Relaxed structures from a DFT study of these cases:
- an O vacancy with added 2 F near the interface of SiO2 on the polar faces of Al0.25Ga0.75N
- an O vacancy near the interface of SiO2 on the polar faces of Al0.25Ga0.75N

They can include metastable forms and reference structures, such as a clean host or a free molecule. Learned potentials proposed many of the starting structures, and made any amorphous part.

A periodic cell (Al20F2Ga59H6N75O72Si33, charge +2), relaxed in r2SCAN:
267
Lattice="11.4786 0 0 -0.4415 11.4701 0 0.8757 -0.6175 24.9292" pbc="T T T"
N 2.282 8.83 0.444
N 8.48 7.168 0.488
N 4.609 11.053 0.581
N 9.388 4.147 0.688
N 6.228 4.883 0.749
N 3.282 5.708 0.714
N 0.146 6.436 0.705
N 5.408 7.923 0.679
N 1.017 3.382 0.85
N 10.737 9.553 0.847
N 7.768 10.313 0.844
N 1.861 0.403 0.869
N 10.357 1.124 0.938
N 7.209 1.893 0.873
N 4.118 2.686 0.954
Ga 8.016 5.397 1.249
Ga 10.277 7.701 1.226
Ga 4.08 9.29 1.203
Ga 6.775 0.073 1.345
Ga 3.729 0.837 1.299
Ga 11.14 4.688 1.335
Ga 1.908 7.021 1.258
Ga 7.202 8.505 1.301
Al 1.034 10.055 1.277
Ga 8.997 2.382 1.405
Ga 2.771 3.964 1.417
Al 5.005 6.164 1.367
Al 9.469 10.845 1.435
Al 0.578 1.645 1.46
Ga 5.894 3.159 1.5
N 8.017 5.436 3.248
N 10.258 7.708 3.215
N 4.092 9.214 3.215
N 1.083 9.971 3.202
N 6.758 0.075 3.305
N 3.71 0.842 3.284
N 0.61 1.631 3.329
N 11.154 4.675 3.289
N 4.991 6.206 3.273
N 1.957 6.999 3.254
N 7.144 8.471 3.26
N 9.429 10.782 3.317
N 8.957 2.391 3.357
N 5.891 3.193 3.419
N 2.792 3.983 3.356
Ga 1.936 0.315 3.866
Ga 10.308 1.111 3.923
Ga 4.101 2.64 3.938
Ga 1.02 3.423 3.94
Ga 9.374 4.196 3.915
Al 6.298 4.965 3.915
Al 3.249 5.732 3.892
Ga 0.149 6.467 3.858
Ga 8.498 7.208 3.881
Al 5.404 7.974 3.854
Al 2.369 8.747 3.864
Ga 10.766 9.487 3.855
Ga 7.644 10.261 3.904
Ga 4.554 11.007 3.905
Ga 7.191 1.861 3.96
N 1.923 0.322 5.825
N 6.298 4.959 5.824
N 3.219 5.736 5.799
N 5.393 8.006 5.777
N 2.392 8.723 5.796
N 10.756 9.492 5.824
N 10.3 1.095 5.876
N 7.172 1.825 5.91
N 4.091 2.634 5.892
N 0.984 3.425 5.883
N 9.42 4.194 5.878
N 0.166 6.431 5.851
N 8.505 7.225 5.854
N 7.606 10.292 5.881
N 4.579 10.993 5.885
Ga 8.959 2.379 6.444
Al 11.166 4.671 6.433
Al 1.919 6.965 6.388
Ga 10.286 7.715 6.436
Al 4.123 9.238 6.439
Ga 1.053 10.007 6.426
Ga 9.412 10.763 6.431
Al 6.742 0.072 6.464
Ga 3.683 0.826 6.47
Ga 0.605 1.604 6.453
Ga 5.871 3.17 6.477
Ga 2.768 3.953 6.459
Ga 8.053 5.439 6.494
Ga 4.978 6.23 6.504
Ga 7.149 8.486 6.467
N 11.163 4.629 8.331
N 1.925 6.939 8.28
N 6.741 0.089 8.373
N 3.651 0.866 8.448
N 0.633 1.547 8.418
N 8.956 2.362 8.39
N 5.838 3.202 8.449
N 2.796 3.918 8.411
N 10.258 7.731 8.431
N 4.164 9.211 8.362
N 1.062 10.059 8.409
N 9.421 10.748 8.41
N 8.003 5.412 8.474
N 5.02 6.226 8.521
N 7.106 8.455 8.453
Ga 10.303 1.095 8.941
Al 4.089 2.662 8.947
Ga 0.163 6.42 8.874
Ga 2.372 8.706 8.926
Al 1.937 0.328 9.028
Ga 7.171 1.887 8.999
Ga 1.03 3.362 9.011
Ga 9.395 4.151 8.987
Ga 8.458 7.206 9.042
Ga 10.79 9.514 8.977
Ga 7.615 10.254 8.965
Ga 4.543 11.015 9.005
Al 6.273 4.927 9.124
Ga 3.219 5.697 9.1
Al 5.395 7.984 9.145
N 4.057 2.697 10.802
N 0.16 6.423 10.798
N 2.372 8.649 10.828
N 10.288 1.089 10.907
N 9.407 4.067 10.939
N 7.657 10.257 10.901
N 1.943 0.33 10.991
N 7.239 1.891 10.975
N 0.977 3.271 10.97
N 4.534 11.006 11.019
N 6.278 4.907 11.093
N 3.133 5.733 11.094
N 8.494 7.203 11.06
N 10.828 9.506 11.127
N 5.347 8.061 11.159
Ga 10.319 7.671 11.28
Ga 3.752 0.947 11.433
Al 8.987 2.328 11.429
Ga 11.198 4.637 11.434
Ga 9.412 10.765 11.353
Ga 6.77 0.095 11.535
Al 0.562 1.514 11.546
Al 1.798 6.994 11.535
Ga 5.79 3.064 11.595
Ga 8.097 5.354 11.636
Al 3.933 9.31 11.631
Ga 1.228 9.973 11.606
Ga 2.729 3.884 11.68
Ga 7.185 8.537 11.719
Ga 4.929 6.199 11.813
F 1.183 7.523 13.046
O 5.163 2.038 13.08
O 2.695 9.808 13.071
O 11.717 1.012 13.205
H 2.711 3.697 13.197
O 11.319 5.108 13.2
O 7.102 0.031 13.295
F 9.351 2.082 13.29
O 8.624 5.186 13.383
O 7.611 8.965 13.466
O 5.059 6.043 13.642
O 9.119 11.07 14.022
Si 10.414 0.977 14.105
Si 10.031 5.138 14.102
Si 7.522 10.438 14.115
O 3.513 7.849 14.639
Si 5.277 2.362 14.672
Si 3.038 9.377 14.653
O 6.466 3.499 14.789
O 4.317 10.319 14.868
Si 4.234 6.439 14.971
O 10.052 6.636 15.06
H 10.855 7.182 15.066
O 3.808 2.839 15.161
O 3.03 5.364 15.249
O 10.189 4.086 15.281
O 10.686 1.578 15.549
O 5.721 1.146 15.634
O 6.853 10.463 15.593
O 1.214 3.368 15.7
Si 2.769 3.873 15.834
O 7.829 5.647 15.842
O 1.893 9.551 15.786
Si 5.343 11.025 15.892
Si 11.157 3.065 16.079
Si 7.176 4.124 16.099
O 5.137 6.622 16.347
Si 8.887 6.757 16.348
O 8.685 8.352 16.482
O 10.962 9.664 16.608
O 8.227 3.088 16.75
O 6.014 4.337 17.196
Si 1.019 9.43 17.163
O 3.06 3.893 17.396
Si 9.524 9.482 17.356
O 4.822 10.628 17.356
O 10.694 3.162 17.626
O 8.678 10.839 17.595
Si 5.641 5.834 17.699
O 9.534 6.241 17.718
O 1.092 7.963 17.894
Si 9.129 3.033 18.113
O 1.461 10.581 18.224
O 7.011 6.378 18.446
Si 3.19 4.682 18.782
O 4.457 5.709 18.772
O 9.901 8.968 18.838
Si 5.385 -0.399 18.915
Si 8.507 0.099 18.948
O 8.934 1.65 18.886
Si 8.495 5.854 18.942
O 1.876 5.603 18.979
O 6.932 -0.018 19.086
O 4.527 0.961 19.138
O 8.637 4.246 19.078
Si 1.419 7.123 19.286
Si 1.714 -0.312 19.755
O 3.437 3.492 19.826
O 4.49 9.786 19.806
O 2.117 1.242 19.928
O 2.637 7.893 19.995
Si 3.603 1.909 20.097
Si 9.983 9.894 20.192
O 8.673 10.821 20.248
O 11.211 10.929 20.153
O 8.956 6.587 20.28
O 11.611 6.94 20.27
Si 3.301 9.172 20.733
O 2.177 10.337 20.807
Si 10.239 7.181 21.088
O 10.095 8.776 21.328
O 4.318 1.918 21.536
O 5.792 -0.239 22.069
O 3.647 8.698 22.25
Si 5.239 1.162 22.607
O 10.122 6.479 22.567
O 6.15 8.635 23.147
O 5.354 4.193 23.221
O 1.564 7.299 23.219
O 11.472 4.274 23.283
O 2.75 4.69 23.334
O 6.435 1.934 23.389
O 10.185 1.911 23.382
O 8.777 4.113 23.379
O 7.396 6.254 23.384
O 1.541 0.877 23.497
O 4.667 6.61 23.531
Si 2.692 8.378 23.548
Ga 6.011 10.373 23.512
O 8.198 -0.565 23.564
O 8.738 8.327 23.557
O 10.333 10.348 23.626
O 4.126 0.625 23.739
Ga 7.016 3.716 23.728
Ga 1.19 5.563 23.677
Si 8.953 6.74 23.675
O 1.976 9.852 23.674
Si 10.201 3.457 23.795
Si 4.199 5.071 23.837
Si 6.142 7.233 23.826
Ga 11.273 0.593 23.884
Si 2.702 -0.066 24.035
Si 8.858 9.853 23.999
H 8.047 1.25 24.776
H 1.92 2.748 24.753
H 11.556 9.033 24.755
H 5.097 2.114 24.871

A periodic cell (Al20F2Ga59H6N75O72Si33, charge +1, net moment 1 μB), relaxed in HSE06:
267
Lattice="11.4786 0 0 -0.4415 11.4701 0 0.8757 -0.6175 24.9292" pbc="T T T"
N 8.494 7.174 0.506
N 2.302 8.833 0.462
N 4.624 11.058 0.602
N 9.403 4.153 0.701
N 3.295 5.713 0.733
N 0.162 6.441 0.722
N 5.423 7.929 0.701
N 6.239 4.889 0.759
N 1.881 0.409 0.883
N 10.372 1.131 0.948
N 7.223 1.901 0.887
N 1.034 3.389 0.866
N 10.756 9.558 0.861
N 7.784 10.317 0.867
N 4.133 2.691 0.967
Ga 10.294 7.708 1.242
Ga 4.093 9.295 1.221
Ga 3.745 0.843 1.314
Ga 11.155 4.695 1.347
Ga 8.028 5.403 1.256
Ga 1.922 7.029 1.274
Ga 7.219 8.507 1.315
Al 1.054 10.06 1.287
Ga 6.792 0.08 1.358
Ga 9.012 2.389 1.416
Ga 2.787 3.971 1.433
Al 5.02 6.17 1.382
Al 9.489 10.852 1.445
Al 0.593 1.651 1.468
Ga 5.907 3.168 1.51
N 8.035 5.448 3.248
N 10.274 7.719 3.225
N 4.105 9.224 3.228
N 1.102 9.982 3.211
N 6.772 0.086 3.314
N 3.724 0.853 3.291
N 0.626 1.644 3.335
N 11.169 4.691 3.297
N 5.007 6.218 3.285
N 1.972 7.013 3.265
N 7.16 8.479 3.266
N 9.446 10.793 3.322
N 8.974 2.404 3.364
N 5.908 3.206 3.426
N 2.806 3.998 3.371
Ga 1.949 0.327 3.874
Ga 10.325 1.122 3.928
Ga 4.117 2.652 3.939
Ga 1.029 3.438 3.948
Ga 9.39 4.212 3.922
Al 6.322 4.979 3.92
Al 3.263 5.751 3.908
Ga 0.166 6.482 3.874
Ga 8.513 7.217 3.895
Al 5.422 7.987 3.863
Al 2.383 8.758 3.883
Ga 10.784 9.499 3.861
Ga 7.66 10.268 3.907
Ga 4.567 11.017 3.911
Ga 7.208 1.872 3.965
N 1.934 0.342 5.828
N 6.331 4.98 5.821
N 3.237 5.761 5.815
N 5.413 8.026 5.78
N 2.401 8.742 5.818
N 10.775 9.513 5.817
N 10.318 1.112 5.874
N 7.188 1.839 5.909
N 4.106 2.646 5.883
N 0.993 3.446 5.887
N 9.441 4.216 5.875
N 0.188 6.454 5.856
N 8.523 7.237 5.855
N 7.623 10.301 5.871
N 4.584 11.007 5.882
Al 6.754 0.075 6.448
Ga 8.981 2.405 6.435
Ga 2.784 3.964 6.438
Al 11.179 4.702 6.445
Al 1.93 6.985 6.416
Ga 10.301 7.742 6.447
Al 4.141 9.252 6.442
Ga 1.056 10.036 6.448
Ga 9.428 10.777 6.433
Ga 3.692 0.842 6.475
Ga 0.617 1.623 6.464
Ga 5.884 3.195 6.458
Ga 8.085 5.457 6.526
Ga 5.014 6.25 6.496
Ga 7.174 8.497 6.482
N 6.74 0.085 8.342
N 11.175 4.678 8.336
N 1.936 6.968 8.329
N 3.655 0.888 8.448
N 0.641 1.588 8.427
N 8.968 2.391 8.371
N 5.851 3.237 8.415
N 2.82 3.931 8.377
N 10.273 7.771 8.4
N 4.179 9.227 8.363
N 1.065 10.106 8.429
N 9.431 10.764 8.384
N 8.051 5.424 8.497
N 5.072 6.245 8.502
N 7.135 8.465 8.454
Ga 10.291 1.107 8.928
Ga 7.189 1.9 8.898
Al 4.112 2.682 8.933
Ga 0.121 6.476 8.916
Ga 2.383 8.771 8.904
Ga 1.043 3.419 8.985
Ga 9.431 4.146 9.048
Ga 3.288 5.69 9.018
Ga 10.781 9.528 9.049
Ga 7.636 10.27 8.952
Ga 4.543 11.037 9.008
Al 1.94 0.378 9.054
Al 6.325 4.943 9.133
Ga 8.516 7.231 9.103
Al 5.427 8.007 9.146
N 10.313 1.098 10.838
N 6.899 1.798 10.797
N 4.059 2.735 10.776
N 0.173 6.542 10.845
N 2.354 8.713 10.844
N 1.008 3.371 10.926
N 7.663 10.279 10.88
N 9.52 4.091 10.98
N 3.221 5.741 11.014
N 4.473 11.005 11.004
N 1.943 0.419 11.088
N 6.334 4.917 11.111
Al 1.898 6.979 11.15
N 8.542 7.225 11.05
N 10.819 9.578 11.063
N 5.355 8.087 11.156
Ga 9.401 10.811 11.389
Ga 6.733 0.029 11.507
Ga 3.796 1.012 11.512
Al 0.554 1.643 11.47
Ga 11.277 4.771 11.503
Ga 5.765 3.12 11.623
Ga 2.753 3.921 11.639
Ga 1.165 10.042 11.594
Ga 8.183 5.379 11.677
Ga 10.326 7.747 11.747
Ga 7.236 8.529 11.693
Al 3.928 9.323 11.668
Ga 4.992 6.229 11.805
Al 9.55 2.459 11.875
F 8.265 2.274 12.901
O 11.028 1.888 13.028
O 5.051 2.01 13.048
O 2.693 9.704 13.118
H 2.765 3.768 13.162
O 6.894 -0.125 13.266
O 11.437 5.171 13.258
H 10.559 7.845 13.265
O 8.75 5.282 13.381
O 7.673 8.979 13.425
O 5.028 6.068 13.628
O 9.5 -0.26 13.762
F 0.545 -0.258 13.875
Si 7.512 10.449 14.042
Si 10.771 0.704 14.153
Si 10.132 5.198 14.189
Si 5.195 2.281 14.664
O 3.318 7.695 14.658
Si 3.02 9.268 14.703
O 6.34 3.442 14.807
O 4.39 10.063 14.932
O 10.15 3.812 15.04
Si 4.191 6.362 14.975
O 3.712 2.689 15.166
O 3.057 5.223 15.225
O 10.178 6.423 15.263
O 5.63 1.022 15.557
O 10.84 1.358 15.593
O 6.929 10.487 15.553
O 1.172 3.297 15.673
Si 2.716 3.769 15.835
O 1.896 9.527 15.832
O 7.787 5.558 15.908
Si 5.382 10.925 15.869
Si 11.108 2.948 15.99
Si 7.117 4.065 16.094
O 5.089 6.568 16.345
Si 8.988 6.613 16.326
O 8.694 8.216 16.513
O 8.139 2.986 16.727
O 10.935 9.647 16.655
O 5.948 4.266 17.196
Si 0.983 9.38 17.181
O 2.981 3.815 17.4
Si 9.494 9.354 17.364
O 4.917 10.581 17.364
O 10.613 3.119 17.523
O 8.615 10.695 17.623
Si 5.605 5.766 17.696
O 9.478 6.143 17.79
O 1.082 7.927 17.931
Si 9.072 2.959 18.062
O 1.447 10.532 18.239
O 6.934 6.276 18.519
O 4.392 5.651 18.742
O 8.945 1.559 18.826
Si 3.14 4.619 18.771
Si 5.399 -0.452 18.923
Si 8.499 0.02 18.948
O 9.897 8.888 18.86
O 1.835 5.541 19.005
Si 8.432 5.752 18.961
O 4.508 0.89 19.129
O 8.566 4.133 19.069
O 6.927 -0.053 19.171
Si 1.391 7.066 19.301
Si 1.704 -0.377 19.765
O 3.411 3.427 19.811
O 4.479 9.729 19.801
O 2.113 1.174 19.956
O 2.62 7.82 20.023
Si 3.596 1.849 20.085
Si 9.972 9.825 20.192
O 11.214 10.844 20.189
O 8.919 6.459 20.319
O 11.586 6.893 20.294
O 8.684 10.777 20.257
Si 3.292 9.11 20.727
O 2.175 10.274 20.809
Si 10.194 7.114 21.078
O 10.037 8.707 21.333
O 4.337 1.887 21.514
O 5.801 -0.247 22.104
O 3.65 8.664 22.252
Si 5.246 1.161 22.609
O 10.109 6.462 22.588
O 5.365 4.208 23.236
O 6.154 8.635 23.179
O 11.484 4.279 23.305
O 1.573 7.306 23.261
O 6.432 1.947 23.391
O 10.209 1.917 23.4
O 8.787 4.104 23.405
O 2.766 4.699 23.361
O 7.404 6.255 23.415
O 1.553 0.87 23.526
Ga 6.027 10.373 23.536
O 8.211 -0.565 23.601
O 4.68 6.617 23.563
O 8.734 8.327 23.593
Si 2.713 8.375 23.563
Ga 7.023 3.72 23.734
Ga 1.203 5.567 23.693
Si 8.959 6.742 23.696
O 2.018 9.857 23.695
O 10.342 10.343 23.656
O 4.134 0.647 23.75
Si 10.215 3.46 23.812
Ga 11.285 0.589 23.893
Si 4.213 5.08 23.859
Si 6.156 7.235 23.853
Si 8.87 9.851 24.026
Si 2.723 -0.062 24.053
H 8.062 1.254 24.793
H 1.937 2.752 24.771
H 11.577 9.041 24.771
H 5.108 2.113 24.884

A periodic cell (Al20F2Ga59H6N75O72Si33), relaxed in HSE06:
267
Lattice="11.4786 0 0 -0.4415 11.4701 0 0.8757 -0.6175 24.9292" pbc="T T T"
N 8.482 7.186 0.504
N 2.288 8.845 0.458
N 4.612 11.065 0.594
N 9.387 4.165 0.69
N 6.226 4.901 0.749
N 3.281 5.724 0.725
N 0.147 6.454 0.711
N 5.412 7.94 0.695
N 10.743 9.572 0.85
N 1.866 0.42 0.876
N 10.358 1.142 0.934
N 7.208 1.912 0.872
N 1.019 3.402 0.854
N 7.772 10.326 0.85
N 4.116 2.704 0.958
Ga 10.281 7.723 1.237
Ga 4.081 9.305 1.221
Ga 6.781 0.092 1.349
Ga 3.731 0.855 1.309
Ga 11.138 4.708 1.339
Ga 8.013 5.415 1.253
Ga 1.907 7.04 1.268
Ga 7.206 8.52 1.312
Al 1.038 10.073 1.287
Ga 8.996 2.401 1.404
Ga 2.771 3.984 1.428
Al 5.005 6.182 1.377
Al 9.474 10.864 1.437
Al 0.578 1.664 1.459
Ga 5.892 3.179 1.5
N 8.015 5.468 3.238
N 10.256 7.74 3.213
N 4.087 9.243 3.22
N 1.083 10 3.204
N 6.755 0.105 3.299
N 3.707 0.871 3.282
N 0.609 1.663 3.321
N 8.954 2.424 3.345
N 11.15 4.71 3.284
N 4.987 6.237 3.276
N 1.954 7.033 3.253
N 7.139 8.502 3.257
N 9.426 10.812 3.309
N 5.89 3.224 3.41
N 2.788 4.018 3.36
Ga 1.932 0.346 3.872
Ga 10.305 1.143 3.917
Ga 4.101 2.673 3.936
Ga 1.01 3.457 3.939
Ga 9.371 4.229 3.915
Al 6.299 4.996 3.913
Al 3.243 5.771 3.904
Ga 0.147 6.503 3.868
Ga 8.493 7.241 3.886
Al 5.403 8.007 3.862
Al 2.365 8.778 3.881
Ga 10.763 9.52 3.859
Ga 7.64 10.292 3.908
Ga 4.553 11.037 3.91
Ga 7.19 1.891 3.959
N 1.913 0.365 5.819
N 6.299 5.002 5.805
N 3.21 5.787 5.805
N 0.165 6.483 5.84
N 8.498 7.273 5.836
N 5.39 8.053 5.773
N 2.379 8.767 5.808
N 10.751 9.541 5.808
N 10.294 1.141 5.851
N 7.165 1.865 5.892
N 4.088 2.674 5.873
N 0.972 3.472 5.87
N 9.416 4.243 5.859
N 7.598 10.334 5.862
N 4.569 11.031 5.873
Ga 8.957 2.426 6.437
Ga 2.761 3.99 6.437
Al 11.158 4.73 6.432
Al 1.905 7.012 6.415
Ga 10.277 7.769 6.443
Al 4.118 9.28 6.445
Ga 1.032 10.058 6.448
Ga 9.403 10.813 6.431
Al 6.736 0.11 6.462
Ga 3.675 0.868 6.466
Ga 0.589 1.65 6.455
Ga 5.868 3.216 6.467
Ga 8.053 5.492 6.498
Ga 4.987 6.276 6.494
Ga 7.15 8.533 6.484
N 11.155 4.714 8.312
N 1.905 7 8.321
N 6.721 0.132 8.351
N 3.643 0.918 8.421
N 0.614 1.617 8.4
N 8.945 2.42 8.355
N 5.831 3.264 8.416
N 2.792 3.96 8.369
N 8.005 5.478 8.447
N 10.243 7.801 8.387
N 7.106 8.512 8.447
N 4.149 9.26 8.361
N 1.033 10.126 8.422
N 9.402 10.812 8.367
N 5.036 6.279 8.488
Al 4.088 2.711 8.925
Ga 0.092 6.505 8.925
Ga 2.358 8.795 8.916
Al 1.924 0.414 9.018
Ga 10.273 1.145 8.958
Ga 7.164 1.936 8.973
Ga 1.011 3.443 8.986
Ga 9.387 4.206 8.983
Ga 3.252 5.722 9.025
Ga 10.723 9.568 9.04
Ga 7.62 10.317 8.975
Ga 4.53 11.07 9.018
Al 6.296 4.981 9.119
Ga 8.482 7.268 9.091
Al 5.399 8.039 9.147
N 4.053 2.757 10.763
N 0.126 6.542 10.848
N 10.255 1.181 10.875
N 7.197 1.936 10.902
N 0.979 3.384 10.913
N 9.41 4.149 10.89
N 2.32 8.744 10.87
N 7.65 10.333 10.886
N 1.938 0.439 10.98
N 3.18 5.772 11.011
N 8.503 7.27 11.031
N 10.747 9.621 11.036
N 4.496 11.052 11.002
N 6.298 4.953 11.078
N 5.325 8.109 11.136
Al 1.845 6.997 11.186
Ga 1.081 10.095 11.422
Ga 6.753 0.15 11.5
Ga 3.771 1.029 11.482
Al 0.509 1.654 11.49
Al 8.944 2.422 11.475
Ga 11.174 4.718 11.476
Ga 9.369 10.899 11.507
Ga 5.793 3.105 11.552
Ga 2.721 3.934 11.629
Ga 8.142 5.434 11.659
Ga 10.287 7.772 11.735
Ga 7.199 8.582 11.665
Al 3.929 9.363 11.697
Ga 4.965 6.243 11.786
O 5.073 1.985 13.006
F 8.9 2.313 13.133
H 2.771 3.787 13.149
O 11.708 1.348 13.151
O 11.403 5.12 13.219
O 2.907 9.665 13.191
O 6.985 -0.032 13.262
H 10.515 7.867 13.251
O 8.723 5.289 13.362
O 7.601 8.983 13.412
O 5.033 6.024 13.605
O 9.155 11.114 13.629
Si 7.567 10.472 14
Si 10.98 0.43 14.212
Si 10.109 5.128 14.161
F 11.504 10.643 14.333
Si 5.221 2.207 14.629
O 3.316 7.595 14.724
O 6.388 3.347 14.805
Si 3.148 9.187 14.753
O 10.172 3.769 15.046
Si 4.217 6.277 14.972
O 4.568 9.86 15.066
O 3.745 2.616 15.151
O 3.09 5.132 15.222
O 10.187 6.364 15.236
O 5.611 0.929 15.516
O 7.065 10.539 15.541
O 10.815 1.247 15.576
O 1.192 3.187 15.641
Si 2.726 3.676 15.811
Si 11.117 2.833 15.932
O 7.832 5.458 15.934
O 2.009 9.475 15.879
Si 5.499 10.872 15.895
Si 7.162 3.96 16.096
O 5.153 6.464 16.323
Si 9.028 6.536 16.326
O 8.733 8.14 16.54
O 8.171 2.878 16.744
O 10.988 9.564 16.732
O 5.992 4.165 17.201
Si 1.059 9.327 17.193
O 2.978 3.741 17.384
Si 9.534 9.268 17.405
O 5.095 10.58 17.418
O 10.661 3.018 17.488
Si 5.662 5.674 17.677
O 8.64 10.599 17.69
O 9.538 6.074 17.788
O 1.15 7.883 17.97
Si 9.137 2.871 18.054
O 1.523 10.492 18.24
O 6.986 6.179 18.521
Si 3.175 4.561 18.738
O 4.433 5.584 18.709
O 9.022 1.486 18.854
O 9.917 8.793 18.906
Si 8.559 -0.043 19.008
O 1.886 5.493 19.013
Si 8.494 5.67 18.955
Si 5.042 10.987 18.976
O 8.643 4.054 19.064
O 4.561 0.842 19.161
O 6.994 -0.075 19.303
Si 1.45 7.014 19.326
Si 1.756 -0.419 19.755
O 3.454 3.384 19.79
O 4.532 9.682 19.82
O 2.147 1.137 19.95
Si 3.629 1.813 20.081
O 2.672 7.768 20.066
Si 10.032 9.756 20.214
O 11.269 10.779 20.172
O 8.977 6.385 20.318
O 11.646 6.819 20.323
O 8.754 10.716 20.316
Si 3.336 9.077 20.741
O 2.225 10.244 20.811
Si 10.242 7.053 21.084
O 10.118 8.645 21.36
O 4.339 1.882 21.524
O 5.788 -0.254 22.111
O 3.669 8.662 22.283
Si 5.246 1.157 22.616
O 10.12 6.431 22.608
O 5.349 4.198 23.236
O 6.171 8.634 23.169
O 11.488 4.266 23.302
O 2.757 4.715 23.35
O 1.564 7.316 23.258
O 6.433 1.944 23.392
O 10.198 1.921 23.391
O 8.775 4.098 23.39
O 7.407 6.259 23.413
O 1.546 0.88 23.515
Ga 6.02 10.368 23.539
O 8.202 -0.562 23.588
O 4.688 6.614 23.554
O 8.747 8.333 23.573
Si 2.7 8.386 23.569
O 10.334 10.354 23.637
Ga 7.014 3.723 23.73
Ga 1.19 5.575 23.685
Si 8.961 6.749 23.694
O 2.003 9.867 23.683
O 4.127 0.65 23.755
Si 10.205 3.464 23.803
Si 6.157 7.237 23.849
Ga 11.278 0.597 23.882
Si 4.205 5.084 23.853
Si 2.712 -0.054 24.047
Si 8.864 9.858 24.011
H 8.044 1.265 24.778
H 1.922 2.767 24.759
H 11.565 9.055 24.76
H 5.086 2.128 24.875
